Computed values

C15 ZrFe2 (Fd-3m), Ta substituting for Zr, 25% Ta / GGA-PBE / density of states within about 0.4 eV of the Fermi level 0.912 states/eV per atom / spin polarisation near the Fermi level -15.12 % / net spin moment of the cell 12.14 μB / largest spin moment on one atom 1.849 μB
Mo₃S₆Se₂Ta (Pm) / r2SCAN+D3(BJ)-ATM+SOC (remark: doubtful) / density of states within about 0.4 eV of the Fermi level 0.236 states/eV per atom
N₃NbTa₂ (P6̄), neutral Ta vacancy (6-fold site), 36-atom cell / GGA-PBE / density of states within about 0.4 eV of the Fermi level 0.206 states/eV per atom
TiTaNb2C2 (P3m1), Hf substituting for Ta, 1 in 4 / GGA-PBEsol / density of states within about 0.4 eV of the Fermi level 0.637 states/eV per atom
CaHgBi (F-43m), Zn substituting for Hg, 1 in 8 / GGA-PBEsol / density of states within about 0.4 eV of the Fermi level 0.535 states/eV per atom
Ti3Se4 (P63/m) / GGA-PBE / density of states within about 0.4 eV of the Fermi level 0.632 states/eV per atom
HgIn (R-3m), Zn substituting for In, 25% Zn / WC / density of states within about 0.4 eV of the Fermi level 0.357 states/eV per atom
TaNbN2 (P-6m2), neutral Nb vacancy, 36-atom cell / GGA-PBEsol / density of states within about 0.4 eV of the Fermi level 0.215 states/eV per atom
Nb2W3Mo2 (R3m), neutral W vacancy (next to 4 Mo, 4 Nb and 6 W), 28-atom cell / GGA-PBEsol / density of states within about 0.4 eV of the Fermi level 0.602 states/eV per atom
C16 NiZr₂ (I4/mcm), neutral Zr on the Ni site, 24-atom cell / r²SCAN / density of states within about 0.4 eV of the Fermi level 1.116 states/eV per atom
Ta2W2Se7Te (P1), I substituting for Se (site 6 of 7), 1 in 14 / DFT-LDA / density of states within about 0.4 eV of the Fermi level 0.383 states/eV per atom
AlCNb₂ MAX phase (P6₃/mmc) / LAK / density of states within about 0.4 eV of the Fermi level 0.328 states/eV per atom
PtSSe (P3m1) / rev-vdW-DF2 / density of states within about 0.4 eV of the Fermi level 0.197 states/eV per atom
TaWC (P3m1), B substituting for C, 1 in 9 / GGA-PBE / density of states within about 0.4 eV of the Fermi level 0.347 states/eV per atom
MoN₂Ti (P3m1), O at the N position (site 2 of 4), 6.25% O / WC (remark: doubtful: the average over energy may be far from the value at the Fermi level itself, and can even change the other way) / density of states within about 0.4 eV of the Fermi level 0.505 states/eV per atom
Cu₃PdZn₂ (P3̄m1) / WC / density of states within about 0.4 eV of the Fermi level 0.314 states/eV per atom